Sc2InSbTe2 (space group P-4m2, No. 115); DFT-PBEsol; magnetic moment 0.00 μ_B/atom
InGaO3(11-20) (P63/mmc) on top of GeTe(100) (Fm-3m); r2SCAN+rVV10 with HSE06 band edges; hole barrier from the film into the substrate -3.53 eV; electron barrier from the substrate into the film -0.516 eV
Fm-3m CoSi2(111) on Fd-3m C(111); r2SCAN+rVV10 with HSE06 band edges (remark: this method failed a lab check: a barrier's change between two metals on one substrate); Φ_Bn 4.36 eV; Φ_Bp 0.941 eV
CaSc6Bi3 (space group P4mm); DFT-r2SCAN; maximum on-site magnetic moment 0.60 μ_B; μ_0M_s 0.09 T; magnitude of the spin polarisation of the Fermi-level density of states 7 %; lowest energy among non-FM spin configurations, referenced to FM 8 meV per magnetic atom
Na2Te(111) (Fm-3m)/BN(111)B (F-43m), lattice match 2; r2SCAN+rVV10; W_sep 1.14 J/m^2; smallest cross-interface atomic separation 2.27 Å; dipole potential step across the interface -3.02 eV
Sr3Cd2Sb2F4 (space group I4/mmm, No. 139); DFT-HSE06; calculated minimum direct band gap 1.67 eV; calculated electronic band gap E_g with SOC included 1.45 eV
In(110) (I4/mmm)/HfO2(10-1) (P21/c), lattice match 3; r2SCAN+rVV10; smallest cross-interface atomic separation 2.19 Å; dipole potential step across the interface 0.350 eV
Ru(0001) (P63/mmc) deposited on La2O3(0001) (P-3m1); r2SCAN+rVV10 with HSE06 band edges (remark: this method failed a lab check: a barrier's change between two metals on one substrate); Φ_Bn 2.31 eV; Φ_Bp 2.97 eV